Calculated properties

Compound	Symmetry	Case	Functional	Remark	Result
monoclinic HfO2	P21/c	interstitial H, charge 0, spin 1/2, about C1 symmetry, nucleus: O with 4 Hf at 2.14 to 2.26 Å, 2.47 Å from the atom with the most spin	r2SCAN on HSE06 geometries	this charge is never the stable one; in a test radical the isotropic part was over 25% off the all-electron value	¹⁷O isotropic hyperfine coupling constant -9.56 MHz; ¹⁷O dipolar hyperfine coupling T (A∥ = a_iso + 2T) -4.51 MHz
bixbyite indium sesquioxide	-	fluorine substitutional on oxygen next to a vacancy on the indium sublattice, charge -1, spin 1/2, on the In site with 6 O at a mean 2.19 Å, about C1 symmetry, nucleus: O with 4 In at 2.17 to 2.26 Å, 2.66 Å from the atom with the most spin	PBEsol on HSE06 geometries	this charge is never the stable one	¹⁷O isotropic hyperfine coupling constant -6.81 MHz; ¹⁷O dipolar hyperfine coupling T (A∥ = a_iso + 2T) -17.3 MHz; eQV_zz/h at the ¹⁷O nucleus -1.11 MHz; Voronoi spin population of the atom 0.106 electrons
MgO (magnesia)	-	vacancy on the magnesium sublattice next to hydrogen in an interstitial position, charge +1, spin 1, about Cs symmetry, nucleus: O with 6 Mg at 2.08 to 2.14 Å, 2.94 Å from the atom with the most spin, mean of 4 alike	PBEsol on HSE06 geometries	HSE06, which gave the structure, may spread the hole too far	¹⁷O isotropic hyperfine coupling constant -0.56 MHz; ¹⁷O dipolar hyperfine coupling T (A∥ = a_iso + 2T) -2.95 MHz; eQV_zz/h at the ¹⁷O nucleus -0.66 MHz; Voronoi spin population of the atom 0.040 electrons
hexagonal germanium oxide	-	fluorine substitutional on oxygen, charge 0, spin 1/2, about C1 symmetry, nucleus: O with 2 Ge at 1.74 to 1.78 Å, 1.78 Å from the atom with the most spin	DD-PBE0 on HSE06 geometries	this charge is never the stable one	¹⁷O isotropic hyperfine coupling constant -59.9 MHz; ¹⁷O dipolar hyperfine coupling T (A∥ = a_iso + 2T) -19.7 MHz; eQV_zz/h at the ¹⁷O nucleus -7.05 MHz; Voronoi spin population of the atom 0.112 electrons
HfZrO4	Pc	Ga on Hf's site, polar orthorhombic phase, Hf and Zr in alternate (001) planes, charge 0, spin 1/2, about C1 symmetry, nucleus: O with 2 Hf at 2.02 to 2.23 Å and 1 Zr at 2.17 Å, 2.61 Å from the atom with the most spin	PBEsol on HSE06 geometries	a lower, rearranged state exists	¹⁷O isotropic hyperfine coupling constant -9.42 MHz; ¹⁷O dipolar hyperfine coupling T (A∥ = a_iso + 2T) -18.9 MHz; eQV_zz/h at the ¹⁷O nucleus 1.74 MHz; Voronoi spin population of the atom 0.120 electrons
theta-aluminium oxide	-	aluminum–oxygen divacancy, charge +1, spin 1, on the Al site with 4 O at a mean 1.77 Å and the O site with 3 Al at a mean 1.83 Å, about C1 symmetry, nucleus: O with 2 Al at 1.89 to 1.90 Å, with the most spin	DD-PBE0 on HSE06 geometries	-	¹⁷O isotropic hyperfine coupling constant -26.1 MHz; ¹⁷O dipolar hyperfine coupling T (A∥ = a_iso + 2T) -67.7 MHz; eQV_zz/h at the ¹⁷O nucleus -15.9 MHz; Voronoi spin population of the atom 0.924 electrons
alpha-quartz silicon dioxide	-	iron substitutional on silicon, charge -2, spin 2, about C2 symmetry, nucleus: O with 1 Si at 1.56 Å and 1 Fe at 1.95 Å, 1.95 Å from the atom with the most spin, mean of 2 alike	DD-PBE0 on HSE06 geometries	-	¹⁷O isotropic hyperfine coupling constant -8.86 MHz; ¹⁷O dipolar hyperfine coupling T (A∥ = a_iso + 2T) -1.23 MHz; eQV_zz/h at the ¹⁷O nucleus -2.63 MHz; Voronoi spin population of the atom 0.052 electrons
sinoite (disilicon dinitride oxide)	-	oxygen antisite on the nitrogen site, charge -2, spin 1/2, about C1 symmetry, nucleus: O with 2 Si at 1.61 to 1.71 Å, 3.65 Å from the atom with the most spin	r2SCAN on HSE06 geometries	this charge is never the stable one; in a test radical the isotropic part was over 25% off the all-electron value	¹⁷O isotropic hyperfine coupling constant -50.1 MHz; ¹⁷O dipolar hyperfine coupling T (A∥ = a_iso + 2T) -2.57 MHz
wurtzite ZnO	P63mc	As on O's site, charge 0, spin 1/2, about Cs symmetry, nucleus: O with 4 Zn at 1.96 to 1.98 Å, 3.32 Å from the atom with the most spin, mean of 2 alike	HSE	-	¹⁷O isotropic hyperfine coupling constant -12.9 MHz; ¹⁷O dipolar hyperfine coupling T (A∥ = a_iso + 2T) -4.72 MHz; eQV_zz/h at the ¹⁷O nucleus -0.96 MHz; asymmetry of the EFG tensor 0.67; Voronoi spin population of the atom 0.029 electrons; s-projected spin magnetization within the atom's PAW sphere 0.002 electrons
InGaZnO4 (indium gallium zinc oxide)	P2/m, No. 10	zinc antisite on the gallium site, Ga and Zn ordered in rows, charge +1, spin 1, about Cs symmetry, nucleus: O with 2 Ga at 1.91 to 2.15 Å and 2 Zn at 1.97 to 2.01 Å, 2.61 Å from the atom with the most spin, mean of 2 alike	HSE	-	¹⁷O isotropic hyperfine coupling constant -7.18 MHz; ¹⁷O dipolar hyperfine coupling T (A∥ = a_iso + 2T) -7.26 MHz; Voronoi spin population of the atom 0.082 electrons; s-projected spin magnetization within the atom's PAW sphere 0.002 electrons; p-projected spin magnetization within the atom's PAW sphere 0.075 electrons
zircon-type hafnium orthosilicate	-	vacancy on the silicon sublattice, charge -2, spin 1, about C2 symmetry, nucleus: O with 2 Hf at 1.93 to 1.98 Å, 2.58 Å from the atom with the most spin, mean of 2 alike	r2SCAN on HSE06 geometries	this charge is never the stable one; in a test radical the isotropic part was over 25% off the all-electron value	¹⁷O isotropic hyperfine coupling constant -10.2 MHz; ¹⁷O dipolar hyperfine coupling T (A∥ = a_iso + 2T) -3.27 MHz
cubic yttrium(III) oxide	Ia-3, No. 206	vacancy on the oxygen sublattice, charge -1, spin 1/2, about C1 symmetry, nucleus: O with 4 Y at 2.24 to 2.30 Å, 4.32 Å from the atom with the most spin	PBEsol on HSE06 geometries	-	¹⁷O isotropic hyperfine coupling constant -6.54 MHz; ¹⁷O dipolar hyperfine coupling T (A∥ = a_iso + 2T) -1.54 MHz; eQV_zz/h at the ¹⁷O nucleus -0.76 MHz; Voronoi spin population of the atom 0.032 electrons
rutile stannic oxide	-	nitrogen substitutional on oxygen, charge +1, spin 1, about Cs symmetry, nucleus: O with 3 Sn at 2.07 to 2.08 Å, 2.73 Å from the atom with the most spin, mean of 2 alike	PBEsol on HSE06 geometries	this charge is never the stable one	¹⁷O isotropic hyperfine coupling constant -3.38 MHz; ¹⁷O dipolar hyperfine coupling T (A∥ = a_iso + 2T) -7.90 MHz; eQV_zz/h at the ¹⁷O nucleus 5.15 MHz; Voronoi spin population of the atom 0.094 electrons
beta-gallia	C2/m, No. 12	interstitial gallium, charge +2, spin 1/2, about Cs symmetry, nucleus: O with 4 Ga at 1.90 to 2.17 Å, 2.93 Å from the atom with the most spin	PBEsol on HSE06 geometries	this charge is never the stable one	¹⁷O isotropic hyperfine coupling constant -73.7 MHz; ¹⁷O dipolar hyperfine coupling T (A∥ = a_iso + 2T) -8.08 MHz; eQV_zz/h at the ¹⁷O nucleus -2.43 MHz; Voronoi spin population of the atom 0.061 electrons
hexagonal La2O3	P-3m1	vacancy of O next to a vacancy of O, charge -3, spin 3/2, on the O site with 4 La at a mean 2.39 Å and the O site with 4 La at a mean 2.39 Å, about C2h symmetry, nucleus: O with 6 La at 2.66 to 2.77 Å, 2.77 Å from the atom with the most spin, mean of 2 alike	DD-PBE0 on HSE06 geometries	the ground state is unsure	¹⁷O isotropic hyperfine coupling constant -1.32 MHz; ¹⁷O dipolar hyperfine coupling T (A∥ = a_iso + 2T) -0.29 MHz; eQV_zz/h at the ¹⁷O nucleus 0.61 MHz; Voronoi spin population of the atom 0.024 electrons
m-zirconium oxide	-	magnesium substitutional on zirconium, charge -1, spin 1/2, about C1 symmetry, nucleus: O with 1 Mg at 2.18 Å and 2 Zr at 2.20 to 2.25 Å, with the most spin	DD-PBE0 on HSE06 geometries	this charge is never the stable one	¹⁷O isotropic hyperfine coupling constant -40.4 MHz; ¹⁷O dipolar hyperfine coupling T (A∥ = a_iso + 2T) -126 MHz; eQV_zz/h at the ¹⁷O nucleus -15.0 MHz; Voronoi spin population of the atom 0.863 electrons